First-principles data

| Formula | Symmetry | Theory | Electron band mass [m_0] |
|---|---|---|---|
| K2Na2H4SeS3 | Cm | PBEsol | 0.34 |
| Ag2TaSbO6 | R-3 | AM05 | 0.51 |